We ran r2SCAN+rVV10 on FE Hf0.5Zr0.5O2(001) (Pca2_1) between Si-terminated CoSi2(001) plates with no voltage across them (8 cation planes thick, ordered alloy, fluorite-type CoSi2 strained to fit the film, abrupt single-domain model, polarization counted from cubic fluorite, with 1 O removed for each outermost cation at its top interface, polarized away from the top interface, at the interface that the polarization points toward) (remark: not checked against measurements; the electrode is strained by up to 5.1%) and found that its areal density of contacts from the film's O to the electrode's Si is 7.6 per nm², its shortest length of contacts from the film's O to the electrode's Si is 1.73 Å, its mean length of contacts from the film's O to the electrode's Si is 1.73 Å, its areal density of contacts from the film's Hf to the electrode's Si is 15.1 per nm², its shortest length of contacts from the film's Hf to the electrode's Si is 2.82 Å and its mean length of contacts from the film's Hf to the electrode's Si is 2.96 Å.